- Co$_8$Ga$_7$Ge$_5$ in P3m1, trigonal: r2SCAN (remark: +2.01 eV on another face) difference in adsorption energy (C minus CH$_3$) at the r2SCAN level 2.76 eV